Task: estimate the r²SCAN result for a H–N defect pair (H_i–N_O) in beta-gallium(III) oxide (C2/m, no. 12) (charge 0, at a 3-fold site of O, Cs symmetry, atom: the defect's N, with 1 H and 3 Ga as neighbours).
Answer: on-site force constant (stiffest axis, with all other atoms held) 43.5 eV/Å², on-site force constant (middle axis, with all other atoms held) 27.3 eV/Å² and on-site force constant (softest axis, with all other atoms held) 26.1 eV/Å²

Q: What does r²SCAN give for C on O's site next to C on Si's site in alpha-quartz SiO2 (P3221) (charge +2, C1 symmetry, atom: one of the defect's two C, with 2 O and 1 C as neighbours)?
A: The on-site force constant (stiffest axis, with all other atoms held) is 80.7 eV/Å², the on-site force constant (middle axis, with all other atoms held) is 59.9 eV/Å² and the on-site force constant (softest axis, with all other atoms held) is 21.3 eV/Å².

Q: What does r²SCAN give for C on the Al site (C_Al) in α-aluminum oxide (R-3c, no. 167) (charge +1, C3 symmetry, atom: the defect's C, with 3 O as neighbours)?
A: The on-site force constant (stiffest axis, with all other atoms held) is 67.0 eV/Å², the on-site force constant (middle axis, with all other atoms held) is 66.8 eV/Å² and the on-site force constant (softest axis, with all other atoms held) is 22.8 eV/Å².

Task: estimate the r²SCAN result for a vacancy–C defect pair (V_Si–C_Si) in 4H-silicon carbide (4H polytype, charge -1, Cs symmetry, atom: the defect's C, with 4 C as neighbours) (remark: the ground state's spin is unsure).
Answer: on-site force constant (stiffest axis, with all other atoms held) 25.7 eV/Å², on-site force constant (middle axis, with all other atoms held) 20.4 eV/Å² and on-site force constant (softest axis, with all other atoms held) 16.8 eV/Å²

Q: What does r²SCAN give for a Si–C defect pair (Si_Hf–C_O) in monoclinic hafnia (P21/c, no. 14) (charge +2, at a 3-fold site of O, C1 symmetry, atom: the defect's C, with 2 O, 1 Si and 1 Hf as neighbours)?
A: The on-site force constant (stiffest axis, with all other atoms held) is 36.1 eV/Å², the on-site force constant (middle axis, with all other atoms held) is 22.5 eV/Å² and the on-site force constant (softest axis, with all other atoms held) is 15.9 eV/Å².

Task: estimate the r²SCAN result for a H–Ge defect pair (H_i–Ge_Si) in diamond cubic silicon (Fd-3m, no. 227) (charge +1, nearly C3v symmetry, atom: the defect's H, with 1 Si and 1 Ge as neighbours) (remark: the structure may be metastable in r2SCAN).
Answer: on-site force constant (stiffest axis, with all other atoms held) 16.4 eV/Å², on-site force constant (middle axis, with all other atoms held) 0.30 eV/Å², on-site force constant (softest axis, with all other atoms held) 0.29 eV/Å² and harmonic zero-point energy with H less that with D 48 meV

Q: What does r²SCAN give for N on O's site next to Ta on Zr's site in monoclinic ZrO2 (P21/c) (charge 0, at a 4-fold site of O, C1 symmetry, atom: the defect's N, with 1 Ta, 3 Zr and 3 O as neighbours)?
A: The on-site force constant (stiffest axis, with all other atoms held) is 24.9 eV/Å², the on-site force constant (middle axis, with all other atoms held) is 14.9 eV/Å² and the on-site force constant (softest axis, with all other atoms held) is 12.1 eV/Å².

Q: What does r²SCAN give for a N–Al defect pair (N_O–Al_Ga) in IGZO (P2/m, no. 10) (Ga and Zn ordered in rows, charge +2, C1 but nearly Cs symmetry, atom: the defect's Al, with 4 O and 1 N as neighbours) (remark: the defect has a further local mode, which wasn't calculated)?
A: The on-site force constant (stiffest axis, with all other atoms held) is 31.3 eV/Å², the on-site force constant (middle axis, with all other atoms held) is 27.6 eV/Å² and the on-site force constant (softest axis, with all other atoms held) is 18.2 eV/Å².

Task: estimate the r²SCAN result for a P–Hf defect pair (P_Si–Hf_Si) in beta-silicon nitride (charge -3, C1 symmetry, atom: the defect's P, with 2 N as neighbours) (remark: further local modes may be missing).
Answer: on-site force constant (stiffest axis, with all other atoms held) 19.4 eV/Å², on-site force constant (middle axis, with all other atoms held) 14.8 eV/Å² and on-site force constant (softest axis, with all other atoms held) 8.89 eV/Å²